Calculated properties

Q: What does r2SCAN give for In2Ga2GeO8 in C2/m?
A: The minimum first-shell distance around Ga is 1.840 Å and the maximum first-shell Ga–neighbour separation r_max is 1.880 Å.

Task: estimate the PBEsol result for ordered Cs2Cd0.5Zn0.5Ge in C2/m (+1.5% (001) biaxial strain).
Answer: strain energy 1.137 meV/atom and average in-plane stress (σxx + σyy)/2 (tensile > 0) 0.330 GPa